Relaxed structures from a DFT study of the etch step (*NH)SiF(CH3)2 + HF(g) + NH3(g) → *NH2 + NH3(g) + SiF2(CH3)2(g) (HF breaking the last Si-N back bond, with NH3 as the proton's relay) on α-cristobalite SiO2(101) with 4.9 single silanols per nm²

They can include metastable forms, forms that only their symmetry keeps from distorting, and reference structures, such as a clean host or a free molecule. Many lattices were held, and may come from another functional. Learned potentials proposed many of the starting structures, and made any amorphous part.

A slab (2 C, 1 F, 22 H, 1 N, 63 O and 33 Si atoms), relaxed in r2SCAN+rVV10 with the first 40 atoms held:
122
Lattice="12.8567 0 0 -2.0524 12.6918 0 0 0 25" pbc="T T F"
H 7.08 2.814 6
H 3.353 5.987 6
H -0.375 9.16 6
H 8.755 12.333 6
H 1.73 0.184 6.474
H 10.859 3.357 6.474
H 7.132 6.53 6.474
H 3.405 9.703 6.474
O 5.86 1.102 7.332
O 2.133 4.275 7.332
O 11.262 7.448 7.332
O 7.535 10.621 7.332
Si 6.589 2.542 7.355
Si 2.862 5.715 7.355
Si -0.866 8.888 7.355
Si 8.264 12.061 7.355
Si 2.254 0.295 7.843
O 9.267 0.518 7.774
Si 11.383 3.467 7.843
O 5.539 3.691 7.774
Si 7.656 6.64 7.843
O 1.812 6.864 7.774
Si 3.929 9.813 7.843
O 10.941 10.037 7.774
O 0 2.816 7.898
O 9.129 5.989 7.898
O 5.402 9.162 7.898
O 1.675 12.335 7.898
Si 5.232 0.017 8.345
O 2.383 1.84 8.29
Si 1.505 3.19 8.345
O 11.512 5.013 8.29
Si 10.634 6.363 8.345
O 7.785 8.186 8.29
Si 6.907 9.536 8.345
O 4.058 11.358 8.29
O 7.806 2.577 8.414
O 4.078 5.75 8.414
O 0.351 8.923 8.414
O 9.481 12.096 8.414
Si 9.109 1.721 8.849
Si 10.775 11.237 8.85
O 10.409 2.678 8.865
Si 5.38 4.893 8.853
O 6.681 5.85 8.865
Si 1.651 8.065 8.856
O 2.954 9.022 8.866
O -0.772 12.186 8.869
O 5.225 0.631 9.838
O 1.547 3.834 9.822
O 10.675 7.01 9.82
O 6.914 10.184 9.824
O 8.938 1.146 10.349
O 10.517 10.659 10.333
O 5.206 4.313 10.354
O 1.468 7.488 10.356
O 0.166 2.113 11.232
O 9.226 5.323 11.21
O 5.488 8.511 11.247
Si 4.629 0.417 11.321
Si 0.896 3.559 11.267
Si 10.007 6.743 11.256
Si 6.274 9.926 11.279
O 1.821 11.683 11.407
O -0.159 4.735 11.605
O 8.977 7.935 11.6
O 3.607 1.619 11.673
O 5.258 11.12 11.667
Si 11.069 10.816 11.846
Si 9.456 1.359 11.869
Si 5.7 4.531 11.883
Si 1.945 7.676 11.895
O -0.32 10.159 11.93
O 10.927 0.744 12.099
O 7.171 3.912 12.133
O 3.425 7.071 12.123
O 9.565 2.924 12.257
O 5.819 6.097 12.254
O 2.048 9.231 12.312
O -1.63 12.371 12.258
O 5.849 0.504 12.382
Si 12.48 1.077 12.363
O 2.054 3.613 12.396
Si 8.72 4.294 12.361
O 11.166 6.749 12.384
Si 4.966 7.464 12.376
O 7.456 9.94 12.384
Si 1.164 10.584 12.408
Si -0.377 5.873 12.74
Si 8.761 9.06 12.747
O 8.423 0.578 12.83
Si 3.378 2.772 12.79
O 0.904 6.854 12.827
O 10.049 10.035 12.834
Si 5.086 12.285 12.779
O 4.66 3.757 12.851
O -0.155 1.759 13.829
O 8.948 4.99 13.82
O 5.172 8.135 13.848
O 1.043 11.135 13.919
H 9.862 4.964 14.144
H 0.743 1.697 14.185
O 3.023 2.139 14.244
O -0.743 5.157 14.16
H 6.088 8.158 14.164
O 8.401 8.336 14.163
H -0.359 4.288 14.323
H 8.737 7.441 14.293
N 4.798 11.617 14.319
H 4.83 10.604 14.391
H 1.75 11.618 14.36
H 3.641 1.531 14.671
H 6.818 2.063 14.738
F 4.713 0.118 15.471
C 7.064 1.528 15.662
H 8.154 1.486 15.735
Si 4.276 12.528 15.667
H 6.684 2.121 16.498
H 3.937 10.584 17.125
C 4.423 11.559 17.228
H 5.472 11.386 17.484
H 3.951 12.082 18.063

A slab (2 C, 2 F, 26 H, 2 N, 63 O and 33 Si atoms), relaxed in r2SCAN+rVV10 with the first 40 atoms held:
128
Lattice="12.8567 0 0 -2.0524 12.6918 0 0 0 25" pbc="T T F"
H 7.08 2.814 6
H 3.353 5.987 6
H -0.375 9.16 6
H 8.755 12.333 6
H 1.73 0.184 6.474
H 10.859 3.357 6.474
H 7.132 6.53 6.474
H 3.405 9.703 6.474
O 5.86 1.102 7.332
O 2.133 4.275 7.332
O 11.262 7.448 7.332
O 7.535 10.621 7.332
Si 6.589 2.542 7.355
Si 2.862 5.715 7.355
Si -0.866 8.888 7.355
Si 8.264 12.061 7.355
Si 2.254 0.295 7.843
O 9.267 0.518 7.774
Si 11.383 3.467 7.843
O 5.539 3.691 7.774
Si 7.656 6.64 7.843
O 1.812 6.864 7.774
Si 3.929 9.813 7.843
O 10.941 10.037 7.774
O 0 2.816 7.898
O 9.129 5.989 7.898
O 5.402 9.162 7.898
O 1.675 12.335 7.898
Si 5.232 0.017 8.345
O 2.383 1.84 8.29
Si 1.505 3.19 8.345
O 11.512 5.013 8.29
Si 10.634 6.363 8.345
O 7.785 8.186 8.29
Si 6.907 9.536 8.345
O 4.058 11.358 8.29
O 7.806 2.577 8.414
O 4.078 5.75 8.414
O 0.351 8.923 8.414
O 9.481 12.096 8.414
Si 10.774 11.236 8.843
Si 9.109 1.72 8.85
O 10.409 2.678 8.866
Si 5.379 4.892 8.856
O 6.682 5.848 8.865
Si 1.651 8.065 8.855
O 2.953 9.023 8.865
O -0.774 12.187 8.87
O 5.223 0.636 9.835
O 1.535 3.837 9.822
O 10.676 7.01 9.82
O 6.916 10.188 9.824
O 10.509 10.633 10.314
O 8.949 1.138 10.35
O 5.21 4.316 10.359
O 1.475 7.485 10.353
O 9.253 5.309 11.215
Si 4.659 0.436 11.332
O 0.179 2.134 11.272
Si 0.906 3.581 11.28
Si 10.019 6.734 11.259
O 5.537 8.511 11.274
Si 6.301 9.937 11.292
O 1.859 11.702 11.449
O -0.146 4.755 11.631
O 8.979 7.919 11.607
O 3.629 1.633 11.684
O 5.282 11.119 11.7
Si 11.11 10.793 11.804
Si 9.475 1.345 11.868
Si 5.721 4.527 11.885
Si 1.978 7.682 11.884
O -0.278 10.141 11.851
O 10.95 0.725 12.1
O 7.191 3.898 12.113
O 3.455 7.065 12.094
O -1.596 12.352 12.197
O 9.587 2.908 12.253
O 5.849 6.092 12.258
O 2.088 9.236 12.295
O 5.904 0.546 12.359
Si 12.509 1.049 12.357
O 2.078 3.643 12.392
Si 8.737 4.276 12.36
O 11.18 6.765 12.385
Si 4.992 7.456 12.385
O 7.509 9.971 12.377
Si 1.183 10.573 12.402
Si 8.798 9.062 12.737
O 8.474 0.546 12.848
Si 3.392 2.789 12.797
Si -0.354 5.909 12.753
O 0.937 6.874 12.829
O 10.105 10.017 12.818
Si 5.097 12.292 12.807
O 4.682 3.764 12.863
O 8.957 4.967 13.821
O -0.132 1.628 13.868
O 5.158 8.112 13.865
O 0.982 11.073 13.917
H 8.234 11.916 14.118
H 0.79 1.672 14.17
O 3.003 2.162 14.242
H 9.857 4.914 14.173
O -0.726 5.243 14.194
H 6.054 8.127 14.227
O 8.447 8.395 14.181
N 4.76 11.646 14.337
H 8.817 7.524 14.37
H 1.633 11.622 14.377
H -0.163 4.538 14.527
H 4.892 10.648 14.458
H 3.608 1.535 14.667
H 6.749 2.053 14.768
H 11.376 0.038 15.021
N 8.665 11.955 15.038
H 9.204 11.102 15.155
F 4.596 0.142 15.274
C 6.851 1.566 15.745
Si 4.144 12.534 15.675
H 7.902 1.575 16.034
H 7.611 12.094 16.073
H 6.283 2.16 16.466
F 6.872 12.186 16.76
H 3.349 10.636 16.979
C 3.986 11.502 17.188
H 4.961 11.16 17.532
H 3.512 12.073 17.992

A slab (2 C, 2 F, 26 H, 2 N, 63 O and 33 Si atoms), relaxed in r2SCAN+rVV10 with the first 40 atoms held:
128
Lattice="12.8567 0 0 -2.0524 12.6918 0 0 0 25" pbc="T T F"
H 7.08 2.814 6
H 3.353 5.987 6
H -0.375 9.16 6
H 8.755 12.333 6
H 1.73 0.184 6.474
H 10.859 3.357 6.474
H 7.132 6.53 6.474
H 3.405 9.703 6.474
O 5.86 1.102 7.332
O 2.133 4.275 7.332
O 11.262 7.448 7.332
O 7.535 10.621 7.332
Si 6.589 2.542 7.355
Si 2.862 5.715 7.355
Si -0.866 8.888 7.355
Si 8.264 12.061 7.355
Si 2.254 0.295 7.843
O 9.267 0.518 7.774
Si 11.383 3.467 7.843
O 5.539 3.691 7.774
Si 7.656 6.64 7.843
O 1.812 6.864 7.774
Si 3.929 9.813 7.843
O 10.941 10.037 7.774
O 0 2.816 7.898
O 9.129 5.989 7.898
O 5.402 9.162 7.898
O 1.675 12.335 7.898
Si 5.232 0.017 8.345
O 2.383 1.84 8.29
Si 1.505 3.19 8.345
O 11.512 5.013 8.29
Si 10.634 6.363 8.345
O 7.785 8.186 8.29
Si 6.907 9.536 8.345
O 4.058 11.358 8.29
O 7.806 2.577 8.414
O 4.078 5.75 8.414
O 0.351 8.923 8.414
O 9.481 12.096 8.414
Si 9.108 1.72 8.847
Si 10.778 11.238 8.84
O 10.408 2.678 8.867
Si 5.38 4.891 8.857
O 6.681 5.85 8.864
Si 1.652 8.066 8.855
O 2.955 9.021 8.865
O -0.775 12.192 8.869
O 5.221 0.658 9.819
O 1.533 3.819 9.833
O 10.647 7.01 9.827
O 6.927 10.194 9.819
O 8.951 1.121 10.343
O 10.541 10.625 10.313
O 5.215 4.315 10.359
O 1.47 7.495 10.355
Si 4.665 0.461 11.32
O 0.132 2.177 11.32
Si 0.914 3.596 11.302
O 9.258 5.32 11.263
Si 10.024 6.743 11.286
O 5.561 8.51 11.274
Si 6.291 9.951 11.278
O 1.878 11.72 11.435
O -0.114 4.797 11.637
O 3.633 1.654 11.668
O 8.992 7.93 11.677
O 5.258 11.124 11.657
Si -1.705 10.825 11.796
Si 9.474 1.327 11.857
Si 5.722 4.522 11.887
Si 1.993 7.707 11.878
O -0.246 10.167 11.897
O 10.943 0.693 12.12
O 7.193 3.892 12.117
O 3.465 7.069 12.065
O 9.584 2.888 12.238
O -1.564 12.391 12.152
O 5.935 0.583 12.311
O 5.862 6.09 12.252
O 2.124 9.259 12.281
Si 12.5 1.052 12.374
O 2.077 3.629 12.422
Si 8.737 4.259 12.382
O 11.2 6.788 12.395
Si 5 7.449 12.371
O 7.507 10.013 12.361
Si 1.23 10.606 12.426
Si 8.812 9.135 12.733
O 8.489 0.502 12.845
Si 3.402 2.776 12.819
Si -0.326 5.944 12.763
O 0.958 6.915 12.843
O 10.115 10.091 12.814
Si 5.068 12.28 12.79
O 4.677 3.776 12.865
O -0.174 1.552 13.916
O 8.96 4.897 13.861
O 5.146 8.102 13.856
O 1.095 11.11 13.938
H 7.626 12.106 14.041
H 0.743 1.604 14.227
H 9.871 4.884 14.189
O -0.693 5.286 14.209
H 6.032 8.09 14.239
O 8.453 8.608 14.243
O 3.061 2.116 14.252
N 4.797 11.611 14.303
H 4.708 10.601 14.351
H 1.737 11.724 14.362
H 3.693 1.462 14.629
H -0.066 4.669 14.598
H 8.992 7.899 14.609
H 6.438 2.061 14.662
H 8.21 10.844 14.97
N 7.963 11.835 14.973
F 4.698 0.183 15.066
H 8.783 12.395 15.198
C 6.702 1.668 15.649
H 7.146 12.013 15.66
Si 4.338 12.516 15.746
H 7.729 1.953 15.881
H 6.042 2.178 16.36
F 5.969 12.243 16.503
H 2.577 11.136 16.851
C 3.55 11.544 17.128
H 4.205 10.739 17.468
H 3.393 12.207 17.986

A slab (2 C, 2 F, 26 H, 2 N, 63 O and 33 Si atoms), relaxed in r2SCAN+rVV10 with the first 40 atoms held:
128
Lattice="12.8567 0 0 -2.0524 12.6918 0 0 0 25" pbc="T T F"
H 7.08 2.814 6
H 3.353 5.987 6
H -0.375 9.16 6
H 8.755 12.333 6
H 1.73 0.184 6.474
H 10.859 3.357 6.474
H 7.132 6.53 6.474
H 3.405 9.703 6.474
O 5.86 1.102 7.332
O 2.133 4.275 7.332
O 11.262 7.448 7.332
O 7.535 10.621 7.332
Si 6.589 2.542 7.355
Si 2.862 5.715 7.355
Si -0.866 8.888 7.355
Si 8.264 12.061 7.355
Si 2.254 0.295 7.843
O 9.267 0.518 7.774
Si 11.383 3.467 7.843
O 5.539 3.691 7.774
Si 7.656 6.64 7.843
O 1.812 6.864 7.774
Si 3.929 9.813 7.843
O 10.941 10.037 7.774
O 0 2.816 7.898
O 9.129 5.989 7.898
O 5.402 9.162 7.898
O 1.675 12.335 7.898
Si 5.232 0.017 8.345
O 2.383 1.84 8.29
Si 1.505 3.19 8.345
O 11.512 5.013 8.29
Si 10.634 6.363 8.345
O 7.785 8.186 8.29
Si 6.907 9.536 8.345
O 4.058 11.358 8.29
O 7.806 2.577 8.414
O 4.078 5.75 8.414
O 0.351 8.923 8.414
O 9.481 12.096 8.414
Si 10.777 11.238 8.841
Si 9.11 1.719 8.852
O 10.407 2.681 8.865
Si 5.379 4.891 8.855
O 6.68 5.851 8.864
Si 1.65 8.065 8.854
O 2.954 9.02 8.866
O -0.774 12.19 8.869
O 5.219 0.648 9.823
O 1.542 3.835 9.823
O 10.661 7.011 9.824
O 6.91 10.187 9.827
O 1.451 7.486 10.348
O 10.532 10.64 10.319
O 8.976 1.127 10.354
O 5.215 4.311 10.355
O 9.234 5.332 11.239
Si 4.647 0.446 11.317
O 0.141 2.156 11.256
Si 0.907 3.585 11.281
Si 10.023 6.742 11.274
O 5.52 8.526 11.288
Si 6.281 9.951 11.292
O 1.857 11.706 11.432
O -0.134 4.774 11.62
O 8.997 7.937 11.649
O 3.622 1.645 11.659
O 5.275 11.143 11.697
Si -1.72 10.831 11.806
Si 9.492 1.355 11.873
Si 5.714 4.522 11.885
Si 1.97 7.685 11.872
O -0.267 10.156 11.897
O 3.443 7.048 12.048
O 7.186 3.896 12.122
O 10.956 0.724 12.161
O 9.599 2.923 12.228
O 5.849 6.093 12.245
O -1.569 12.392 12.18
O 5.908 0.56 12.319
O 2.103 9.238 12.275
Si 12.523 1.078 12.371
O 2.063 3.622 12.407
Si 8.73 4.278 12.372
O 11.188 6.771 12.394
Si 4.97 7.442 12.368
O 7.496 9.985 12.375
Si 1.211 10.587 12.422
Si 8.811 9.117 12.727
Si 3.389 2.773 12.807
Si -0.345 5.912 12.755
O 0.937 6.888 12.836
O 10.095 10.095 12.819
Si 5.093 12.332 12.796
O 8.479 0.572 12.858
O 4.664 3.774 12.855
O 8.958 4.935 13.843
O -0.084 1.67 13.864
O 5.102 8.075 13.863
O 1.101 11.076 13.939
H 0.838 1.672 14.171
O 3.044 2.108 14.237
H 9.866 4.894 14.177
O -0.715 5.23 14.189
O 8.474 8.537 14.225
H 5.958 7.964 14.29
H 4.399 10.795 14.342
H 1.718 11.732 14.343
N 4.911 11.678 14.363
H 8.148 11.858 14.358
H 6.364 2.133 14.476
H -0.184 4.483 14.483
H 8.974 7.77 14.528
H 3.676 1.439 14.594
H 6.561 11.317 14.692
F 4.701 0.172 14.944
N 7.588 11.338 15.033
H 7.969 10.397 15.148
C 6.542 1.854 15.519
Si 6.417 0.003 15.763
H 7.506 2.257 15.833
H 7.508 11.851 15.916
H 5.757 2.352 16.098
F 5.903 12.6 16.546
H 2.647 11.165 16.757
C 3.514 11.724 17.113
H 4.212 11.046 17.609
H 3.151 12.42 17.878

A slab (2 C, 2 F, 26 H, 2 N, 63 O and 33 Si atoms), relaxed in r2SCAN+rVV10 with the first 40 atoms held:
128
Lattice="12.8567 0 0 -2.0524 12.6918 0 0 0 25" pbc="T T F"
H 7.08 2.814 6
H 3.353 5.987 6
H -0.375 9.16 6
H 8.755 12.333 6
H 1.73 0.184 6.474
H 10.859 3.357 6.474
H 7.132 6.53 6.474
H 3.405 9.703 6.474
O 5.86 1.102 7.332
O 2.133 4.275 7.332
O 11.262 7.448 7.332
O 7.535 10.621 7.332
Si 6.589 2.542 7.355
Si 2.862 5.715 7.355
Si -0.866 8.888 7.355
Si 8.264 12.061 7.355
Si 2.254 0.295 7.843
O 9.267 0.518 7.774
Si 11.383 3.467 7.843
O 5.539 3.691 7.774
Si 7.656 6.64 7.843
O 1.812 6.864 7.774
Si 3.929 9.813 7.843
O 10.941 10.037 7.774
O 0 2.816 7.898
O 9.129 5.989 7.898
O 5.402 9.162 7.898
O 1.675 12.335 7.898
Si 5.232 0.017 8.345
O 2.383 1.84 8.29
Si 1.505 3.19 8.345
O 11.512 5.013 8.29
Si 10.634 6.363 8.345
O 7.785 8.186 8.29
Si 6.907 9.536 8.345
O 4.058 11.358 8.29
O 7.806 2.577 8.414
O 4.078 5.75 8.414
O 0.351 8.923 8.414
O 9.481 12.096 8.414
Si 10.776 11.236 8.849
Si 9.11 1.722 8.852
O 10.41 2.678 8.866
Si 5.379 4.893 8.853
O 6.681 5.85 8.864
Si 1.649 8.064 8.855
O 2.953 9.021 8.866
O -0.772 12.187 8.869
O 5.221 0.63 9.835
O 1.545 3.838 9.82
O 10.696 7.01 9.816
O 6.894 10.185 9.831
O 1.448 7.478 10.345
O 10.524 10.653 10.332
O 8.956 1.157 10.364
O 5.206 4.317 10.353
O 0.19 2.108 11.234
O 9.234 5.315 11.184
Si 10.023 6.728 11.245
Si 4.622 0.418 11.317
Si 0.907 3.562 11.271
O 5.488 8.513 11.27
Si 6.29 9.916 11.302
O 1.825 11.683 11.425
O -0.159 4.727 11.614
O 8.991 7.923 11.57
O 3.618 1.627 11.669
Si 11.094 10.804 11.84
O 5.292 11.112 11.755
Si 9.496 1.383 11.877
Si 5.702 4.534 11.882
Si 1.945 7.66 11.878
O -0.3 10.141 11.922
O 10.958 0.758 12.119
O 7.177 3.912 12.113
O 3.421 7.033 12.069
O 5.871 0.498 12.348
O 9.582 2.944 12.269
O 5.83 6.1 12.255
O 2.07 9.215 12.286
O -1.608 12.359 12.251
Si 12.521 1.073 12.373
O 2.064 3.624 12.395
Si 8.72 4.306 12.35
O 11.169 6.738 12.384
Si 4.945 7.448 12.375
O 7.49 9.913 12.385
Si 1.182 10.565 12.421
Si -0.372 5.868 12.748
Si 8.799 9.03 12.731
Si 3.382 2.774 12.8
O 4.659 3.767 12.846
O 0.909 6.85 12.825
O 10.069 10.026 12.831
Si 5.117 12.352 12.774
O 8.472 0.595 12.857
O -0.098 1.736 13.839
O 8.939 5.039 13.794
O 5.065 8.106 13.856
O 1.107 11.063 13.942
O 8.49 8.285 14.149
H 0.811 1.703 14.176
O 3.028 2.118 14.235
H 9.836 4.969 14.157
O -0.742 5.171 14.173
H 8.725 7.348 14.211
H 5.954 8.2 14.219
H 6.483 2.325 14.269
H 1.702 11.734 14.332
H -0.311 4.337 14.39
H 4.157 11.033 14.414
N 4.865 11.772 14.429
H 3.657 1.46 14.598
H 5.78 11.316 14.77
H 7.993 11.417 14.813
F 4.751 0.194 14.952
C 6.382 2.173 15.348
H 7.763 9.926 15.438
N 7.35 10.851 15.361
H 5.438 2.645 15.635
Si 6.398 0.358 15.771
H 7.206 2.695 15.836
F 7.996 0.339 16.275
H 7.317 11.279 16.28
H 3.358 11.219 17.1
C 3.615 12.267 17.293
H 4.731 0.07 17.564
H 4.298 12.299 18.143

A slab (2 C, 2 F, 26 H, 2 N, 63 O and 33 Si atoms), relaxed in r2SCAN+rVV10 with the first 40 atoms held:
128
Lattice="12.8567 0 0 -2.0524 12.6918 0 0 0 25" pbc="T T F"
H 7.08 2.814 6
H 3.353 5.987 6
H -0.375 9.16 6
H 8.755 12.333 6
H 1.73 0.184 6.474
H 10.859 3.357 6.474
H 7.132 6.53 6.474
H 3.405 9.703 6.474
O 5.86 1.102 7.332
O 2.133 4.275 7.332
O 11.262 7.448 7.332
O 7.535 10.621 7.332
Si 6.589 2.542 7.355
Si 2.862 5.715 7.355
Si -0.866 8.888 7.355
Si 8.264 12.061 7.355
Si 2.254 0.295 7.843
O 9.267 0.518 7.774
Si 11.383 3.467 7.843
O 5.539 3.691 7.774
Si 7.656 6.64 7.843
O 1.812 6.864 7.774
Si 3.929 9.813 7.843
O 10.941 10.037 7.774
O 0 2.816 7.898
O 9.129 5.989 7.898
O 5.402 9.162 7.898
O 1.675 12.335 7.898
Si 5.232 0.017 8.345
O 2.383 1.84 8.29
Si 1.505 3.19 8.345
O 11.512 5.013 8.29
Si 10.634 6.363 8.345
O 7.785 8.186 8.29
Si 6.907 9.536 8.345
O 4.058 11.358 8.29
O 7.806 2.577 8.414
O 4.078 5.75 8.414
O 0.351 8.923 8.414
O 9.481 12.096 8.414
Si 10.776 11.236 8.849
Si 9.11 1.722 8.852
O 10.41 2.678 8.866
Si 5.379 4.893 8.853
O 6.681 5.85 8.864
Si 1.649 8.064 8.855
O 2.953 9.021 8.866
O -0.772 12.187 8.869
O 5.224 0.63 9.836
O 1.544 3.838 9.821
O 10.695 7.009 9.816
O 6.891 10.185 9.831
O 1.451 7.478 10.346
O 10.525 10.654 10.333
O 8.955 1.159 10.363
O 5.205 4.316 10.352
O 0.178 2.115 11.236
O 9.224 5.322 11.187
Si 10.018 6.732 11.245
Si 4.617 0.421 11.314
Si 0.901 3.565 11.27
O 5.479 8.52 11.273
Si 6.282 9.921 11.301
O 1.816 11.689 11.422
O -0.162 4.734 11.611
O 8.989 7.931 11.567
O 3.615 1.635 11.659
O 5.287 11.121 11.75
Si 11.089 10.81 11.842
Si 9.49 1.388 11.877
Si 5.698 4.537 11.881
Si 1.941 7.665 11.88
O -0.306 10.147 11.933
O 10.951 0.76 12.125
O 7.172 3.913 12.116
O 3.416 7.037 12.082
O 9.58 2.949 12.265
O 5.826 6.103 12.251
O 2.066 9.221 12.283
O -1.613 12.365 12.251
O 5.858 0.501 12.356
Si 12.514 1.079 12.375
O 2.057 3.623 12.397
Si 8.715 4.31 12.353
O 11.161 6.74 12.386
Si 4.943 7.451 12.378
O 7.483 9.918 12.384
Si 1.179 10.571 12.422
Si -0.376 5.872 12.748
Si 8.793 9.036 12.728
Si 3.378 2.775 12.795
O 4.653 3.772 12.844
O 0.901 6.857 12.825
O 10.061 10.034 12.831
Si 5.11 12.358 12.773
O 8.462 0.604 12.854
O -0.104 1.74 13.843
O 8.933 5.039 13.798
O 5.073 8.106 13.86
O 1.115 11.071 13.943
O 8.481 8.289 14.144
H 0.806 1.705 14.179
O 3.03 2.111 14.228
H 9.829 4.966 14.163
O -0.744 5.172 14.172
H 8.723 7.354 14.208
H 5.965 8.2 14.215
H 6.464 2.362 14.285
H 1.713 11.736 14.336
H -0.31 4.338 14.386
H 4.149 11.048 14.421
N 4.863 11.78 14.428
H 3.662 1.46 14.597
H 5.776 11.322 14.767
H 7.979 11.424 14.776
F 4.76 0.187 14.993
N 7.354 10.863 15.349
C 6.353 2.198 15.361
H 7.774 9.943 15.432
H 5.396 2.646 15.641
Si 6.419 0.38 15.767
H 7.16 2.735 15.861
F 8.039 0.397 16.201
H 7.341 11.308 16.261
C 3.763 12.274 17.337
H 4.067 11.22 17.355
H 2.681 12.312 17.459
H 6.297 0.056 18.196

A slab (2 C, 2 F, 26 H, 2 N, 63 O and 33 Si atoms), relaxed in r2SCAN+rVV10 with the first 40 atoms held:
128
Lattice="12.8567 0 0 -2.0524 12.6918 0 0 0 25" pbc="T T F"
H 7.08 2.814 6
H 3.353 5.987 6
H -0.375 9.16 6
H 8.755 12.333 6
H 1.73 0.184 6.474
H 10.859 3.357 6.474
H 7.132 6.53 6.474
H 3.405 9.703 6.474
O 5.86 1.102 7.332
O 2.133 4.275 7.332
O 11.262 7.448 7.332
O 7.535 10.621 7.332
Si 6.589 2.542 7.355
Si 2.862 5.715 7.355
Si -0.866 8.888 7.355
Si 8.264 12.061 7.355
Si 2.254 0.295 7.843
O 9.267 0.518 7.774
Si 11.383 3.467 7.843
O 5.539 3.691 7.774
Si 7.656 6.64 7.843
O 1.812 6.864 7.774
Si 3.929 9.813 7.843
O 10.941 10.037 7.774
O 0 2.816 7.898
O 9.129 5.989 7.898
O 5.402 9.162 7.898
O 1.675 12.335 7.898
Si 5.232 0.017 8.345
O 2.383 1.84 8.29
Si 1.505 3.19 8.345
O 11.512 5.013 8.29
Si 10.634 6.363 8.345
O 7.785 8.186 8.29
Si 6.907 9.536 8.345
O 4.058 11.358 8.29
O 7.806 2.577 8.414
O 4.078 5.75 8.414
O 0.351 8.923 8.414
O 9.481 12.096 8.414
Si 9.11 1.722 8.849
O 10.409 2.68 8.864
Si 5.378 4.891 8.855
O 6.681 5.847 8.865
Si 1.65 8.065 8.854
O 2.954 9.019 8.865
Si 10.779 11.238 8.851
O -0.774 12.192 8.866
O 5.238 0.634 9.842
O 1.52 3.848 9.812
O 10.656 7.008 9.823
O 6.921 10.173 9.825
O 8.949 1.149 10.348
O 10.565 10.66 10.344
O 5.191 4.31 10.353
O 1.45 7.491 10.352
O 0.09 2.166 11.235
O 9.183 5.354 11.231
Si 4.594 0.398 11.305
Si 0.851 3.597 11.251
Si 9.976 6.765 11.259
O 5.454 8.534 11.262
Si 6.234 9.955 11.266
O 1.723 11.689 11.296
O -0.185 4.79 11.585
O 8.96 7.975 11.593
O 5.225 11.17 11.579
O 3.601 1.629 11.654
Si 9.415 1.377 11.881
Si 5.668 4.537 11.886
Si 1.923 7.695 11.889
Si 11.056 10.862 11.874
O 7.137 3.922 12.143
O 3.393 7.073 12.121
O -0.346 10.209 12.094
O 10.885 0.766 12.173
O 9.532 2.946 12.248
O 5.789 6.107 12.237
O -1.659 12.427 12.247
O 2.04 9.257 12.28
O 5.742 0.37 12.443
Si 12.443 1.126 12.379
O 2.023 3.642 12.359
Si 8.681 4.31 12.375
O 11.131 6.78 12.395
Si 4.933 7.471 12.376
O 7.409 9.971 12.385
Si 1.184 10.625 12.4
Si -0.405 5.91 12.738
Si 8.725 9.102 12.732
O 8.368 0.591 12.814
Si 3.336 2.785 12.76
O 0.869 6.899 12.831
O 9.991 10.105 12.834
Si 5.061 12.255 12.795
O 4.617 3.772 12.853
O -0.156 1.8 13.843
O 8.912 5.001 13.837
O 5.11 8.109 13.862
O 1.269 11.256 13.891
H 0.769 1.793 14.141
O 2.908 2.161 14.198
H 9.825 4.968 14.161
O -0.759 5.177 14.152
H 6.02 8.223 14.169
O 8.392 8.395 14.166
H 2.11 11.576 14.239
H -0.373 4.306 14.306
H 8.719 7.497 14.3
H 4.626 10.547 14.324
N 4.953 11.508 14.314
H 8.055 11.94 14.307
H 3.485 1.518 14.634
F 6.898 1.809 14.934
H 5.814 11.57 14.867
N 7.881 11.689 15.277
H 8.285 10.765 15.409
F 4.715 0.651 15.591
H 8.442 12.328 15.833
H 4.86 3.588 16.147
Si 6.004 1.428 16.193
C 5.38 3.003 16.91
H 7.947 0.212 17.058
C 6.893 0.29 17.335
H 6.212 3.606 17.284
H 4.414 11.978 17.275
H 4.69 2.828 17.739
H 6.827 0.632 18.371
